Simulation summary

| formula | space group | theory | remark | magnetic moment [μB per atom] |
|---|---|---|---|---|
| monoclinic copper zirconium oxide CuZr₂O₅ | Cc | DFT-r2SCAN | - | 0.00 |
| rhombohedral Sc-Pd-Ga compound ScPd₄Ga₃ | R3 | DFT-r2SCAN | - | 0.00 |
| CsCuTe4 | P213 | r²SCAN+rVV10 | - | 0.00 |
| monoclinic OSeZn₂ | P2₁/c | r²SCAN+rVV10 | - | 0.00 |
| orthorhombic potassium pentafluorotellurate | Pbcm | r²SCAN+rVV10 | - | 0.00 |
| monoclinic scandium tungsten nitride Sc₂WN₄ | P2/c | DFT-r2SCAN | - | 0.00 |
| monoclinic yttrium molybdenum nitride YMo₂N₃ | P2/m | DFT-r2SCAN | - | 0.00 |
| monoclinic gallium carbide GaC | P2₁/c | r²SCAN+rVV10 | - | 0.00 |
| cubic Ni-Pd-Cu compound NiPd₁₃Cu₁₈ | Fm-3m | DFT-r2SCAN | the magnetic order is undecided | 0.01 |
| Na4WO5 | C2/c | DFT-r2SCAN | - | 0.00 |
| hexagonal nickel cobalt oxide Ni₂CoO₃ | P6₃/mmc | r²SCAN+U | - | 0.00 |
| IrI2Br2 | P-1 | r²SCAN+rVV10 | - | 0.00 |
| orthorhombic aluminum molybdenum nitride AlMo₃N₅ | Cmc2₁ | DFT-r2SCAN | - | 0.00 |
| orthorhombic AsSiV | Pnma | r²SCAN+rVV10 | - | 0.00 |
| MnC4N6 | Pnnm | DFT-r2SCAN | - | 0.00 |
| orthorhombic Mn-Rh-Cu compound Mn₂RhCu₄ | Cmmm | DFT-r2SCAN | - | 0.00 |
| rhombohedral GaSbSeSi | R3m | r²SCAN+rVV10 | - | 0.00 |
| trigonal copper cobalt selenide Cu₂CoSe₃ | P-3m1 | r²SCAN+rVV10 | - | 0.00 |
| GdHfB4 | P6/mmm | DFT-r2SCAN | - | 0.00 |
| MnFe2S4 | Pmn21 | DFT-r2SCAN | - | 0.00 |
| cubic copper titanium telluride CuTi₂Te₄ | Fd-3m | DFT-r2SCAN | - | 0.15 |
| trigonal Mn-Ni-Al compound Mn₂NiAl₃ | P-3m1 | DFT-r2SCAN | - | 1.08 |
| monoclinic PoSeTe | P2₁/m | rev-vdW-DF2 | - | 0.00 |
| orthorhombic yttrium scandium zirconium phosphide Y₂Sc₂ZrP₃ | Cmcm | r²SCAN+rVV10 | - | 0.00 |